Calculated properties

With r2SCAN, we obtain for Co4Ni4Pd (I4/mmm) a signed distance to the hull of all other phases (positive above) of 50 meV/atom.
With AFQMC on cohesion (with the RPA's size correction), we obtain for orthorhombic RbAlSiTe4 (I222) an atomisation energy per atom calculated with AFQMC of 3.28 eV/atom and a correlation share of E_coh of 43 %.
Calculations on orthorhombic V3(PO4)2 (Cmce) with r2SCAN+U yield an average volume per atom of 10.3 Å³ per atom.
Calculations on rhombohedral GaGeTe (R-3m) with r2SCAN+D4 yield a formation enthalpy of -0.28 eV/atom.
With r2SCAN+rVV10, we obtain for tetragonal Ag2MgSnTe4 (I-42m) a magnetization M of 0.00 μ_B/atom.
With r2SCAN+U, we obtain for trigonal NiIn3O6 (P-3) a theoretical VBM–CBM gap of 0.00 eV.
With r2SCAN, we obtain for triclinic Fe13Si2 (P-1) a theoretical VBM–CBM gap of 0.00 eV.
With r2SCAN+U, we obtain for orthorhombic FeSbO3 (Cmc2_1) a largest atomic magnetic moment of 3.79 μ_B, a volume magnetization μ0M of 0.00 T and a ferromagnetic stabilization energy relative to the lowest competing magnetic order of -144 meV per magnetic atom.
With r2SCAN, we obtain for Mg2ZrO4 (R-3m) a magnetization M of 0.00 μ_B/atom.
With r2SCAN, we obtain for TiRuGe (Pnma) a formation enthalpy of -0.64 eV/atom.
Calculations on triclinic Sr2VO4F (P-1) with r2SCAN yield a theoretical VBM–CBM gap of 4.22 eV.
With r2SCAN+rVV10, we obtain for Bi2SnO4 (P4mm) a density of 8.20 g/cc, a signed distance to the hull of all other phases (positive above) of 239 meV/atom and a cohesive energy of 4.11 eV/atom.